[DFT-r2SCAN] diamond-cubic Ge, defect pair of an In substitutional and a C substitutional, at the measured lattice, charge -1, atom: Ge with 1 C at 2.05 Å and 3 Ge at 2.48 to 2.51 Å, 2.1 Å from the defect: Ge Bader charge q (ground state) = 0.37 e, change in Ge Bader charge relative to the perfect crystal = 0.37 e